DFT results

compound & space group & case & functional & remark & VBM depth below vacuum [eV] & lab value \\
\hline
rock-salt ZnO & Fm-3m & (001) surface, 8.5 Å film & HSE06@PBE & - & 6.54 & ZnO (P63mc): ionisation energy = 8 eV (approximate) \\
AgBi2S3Br & P21/m & (010) facet, t_film = 8.0 Å & PBE+D3(BJ) & - & 5.24 & - \\
periclase (MgO) & - & (001) facet, t_film = 4.2 Å & hybrid DFT (HSE06) & - & 6.36 & MgO (Fm-3m): ionisation energy = 6.7 eV (MIES) \\
WSSe & P-3m1 & 2D sheet, 2-layer & PBE+D3(BJ) & - & 5.58 & - \\
ordered W0.5Mo0.5S1.5Se0.5 & Pm & 2D sheet, 1 monolayer & vdW-DF-cx & doubtful & 5.94 & - \\
ZrNBr & - & sheet & DFT-LDA & - & 6.57 & - \\
Si9C & R3m & (11-20) facet, t_film = 3.7 Å & DFT (r2SCAN) & - & 5.34 & - \\
As4Se3S3 & - & sheet & DFT (PBEsol) & doubtful & 5.36 & - \\